First-principles data

formula; symmetry; theory; result
Li₂CdO₂; Fdd2; HSE; calculated band gap 3.24 eV
Cu₃Au₃Si; R-3m; r²SCAN; net magnetic moment 0.00 μB/atom
KCoFe₃O₇; P3; PBE+U; "largest atomic moment 3.78 μB; magnetisation 0.00 T; lead of parallel spins over the best other order -253 meV per magnetic atom"
Rb2TlGaTe4; I-42m; r²SCAN; "density 5.42 g/cm³; energy above competing phases 16 meV/atom; cohesive energy 2.70 eV/atom"
YFe₄Sb₂; P4₂/mnm; r²SCAN; volume 17.7 Å³/atom
Hg₃GaBr₄; P-1; r²SCAN+rVV10; volume 29.8 Å³/atom
CsRb₄F₅; C2/m; r²SCAN; "density 3.69 g/cm³; energy above competing phases 44 meV/atom; cohesive energy 3.63 eV/atom"
RbLaHf₂O₆; P4/mmm; HSE; calculated least direct gap 5.14 eV